DFT results

tetragonal copper germanide Cu8Ge (I4/mmm, tetragonal), (001) in-plane biaxial strain of +0.5%
functional: r²SCAN
volume per atom: 11.9 Å^3/atom

monoclinic barium copper bismuth sulfide BaCuBiS3 (P2_1/m, monoclinic), +1.5% [010] uniaxial strain
functional: N12-SX
calculated bandgap: 1.80 eV